With PET-MAD, in a cluster expansion on structures that the potential relaxed and DFT didn't, we obtain for monoclinic AlBeNO3Si (P2_1/m, monoclinic) (pair: Al Be) (remark: or higher) a temperature of complete disorder from a cluster expansion fitted to a machine-learned potential of 4000 K.